1. Zr4ZnN3 (space group P63/mmc), neutral Zr vacancy (6-fold site), 48-atom cell: HISS average DOS within approximately ±0.4 eV of the Fermi level 0.323 states/eV per atom
2. NiAu3 (space group P4/mmm), Ag substituting for Au (next to 12 Au), 1 in 24: HSE06 average DOS within approximately ±0.4 eV of the Fermi level 0.407 states/eV per atom
3. Pd5In (space group R32), neutral interstitial boron atom, cell size N_atoms = 24: MS-PBEl average DOS within approximately ±0.4 eV of the Fermi level 0.665 states/eV per atom
4. MnGaGe (space group P4/nmm), rhenium-on-manganese substitution, 1 of 8 replaced: SCAN+rVV10 average DOS within approximately ±0.4 eV of the Fermi level 0.354 states/eV per atom, electron spin polarization in an energy window around EF 10.24 %, net spin magnetisation per cell 18.55 μB, maximum site-projected spin moment 3.122 μB
5. ordered Si0.5Ge0.25Sn0.25 (space group R-3m): HISS average DOS within approximately ±0.4 eV of the Fermi level 0.011 states/eV per atom
6. PdAuIn2 (space group P4/mmm): r2SCAN (remark: doubtful) average DOS within approximately ±0.4 eV of the Fermi level 0.254 states/eV per atom
7. Fe4Co5Al3 (space group Imm2): HSE06 average DOS within approximately ±0.4 eV of the Fermi level 0.231 states/eV per atom, electron spin polarization in an energy window around EF 7.33 %, maximum site-projected spin moment 3.224 μB
8. Mg4Ag2Cu (space group R-3m): PBEsol average DOS within approximately ±0.4 eV of the Fermi level 0.330 states/eV per atom